Calculated properties

Formula	Symmetry	Case	Method	Remark	Specific surface energy [J/m²]
C$_{16}$O$_{48}$ReTi$_{7}$	P$\bar{1}$	(01$\bar{1}$) surface plane	r2SCAN	-	0.80
GdO$_{4}$V$_{2}$	I4$_{1}$/amd	(112) surface plane	r2SCAN	-	1.56
Al$_{5}$Sr	P6/mmm	(11$\bar{2}$0) surface plane	r²SCAN+rVV10	-	1.03
AgBi$_{2}$Y	P4/nmm	(102) surface plane	r2SCAN	-	0.61
AgZnGaTe3	Cm	(51-2) surface	r2SCAN	-	0.29
GdZn2	Imma	(031) surface	r2SCAN	-	1.17
AuGeSc	P6$_{3}$mc	(20$\bar{2}$3) surface plane	r2SCAN	-	1.35
Dy2AsSe	Pmmn	(001) surface	r²SCAN+rVV10	-	1.15
CuGdSb$_{2}$	P4/nmm	(001) surface plane	r2SCAN	-	0.76
Nb$_{5}$Ta$_{2}$W$_{5}$	C2/m	(20$\bar{1}$) surface plane	r2SCAN	-	2.89
LiNd$_{2}$O$_{6}$Ru	P2$_{1}$/c	(011) surface plane	r2SCAN	may be polar	1.25
Ir$_{2}$MgTb$_{2}$	C2/c	(101) surface plane	r2SCAN	-	1.28
K$_{2}$O$_{8}$RbScV$_{2}$	P$\bar{3}$m1	(0001) surface plane	r2SCAN	-	0.40
CaRh2Ge2	I4/mmm	(001) surface	LDA	-	1.18
CaMgPb	Pnma	(013) surface	r2SCAN	-	0.72
As$_{4}$Ni$_{8}$Pd$_{3}$	Fm$\bar{3}$m	(100) surface plane, nonmagnetic calculation	r2SCAN	-	1.59